Computed values

DFT-HSE06 gives Sc2S3 [No. 70] (pressure: 0.5 GPa) a calculated lowest direct bandgap of 2.005 eV and a hole conductivity effective mass (directional harmonic mean) of 0.456 m_e. As measured, Sc2S3 (Fddd) at ambient pressure has a band gap of 2.8 eV.
GLLB-SC predicts that SiSn [No. 156] has a CBM effective mass of 0.14 m_e.
vdW-DF-cx predicts that HfBaP2 [No. 129] has a calculated band gap E_g of 0.00 eV.
DFT-HSE06 gives MgCaRb2Sb2 [No. 46] a heat of formation of -0.78 eV/atom.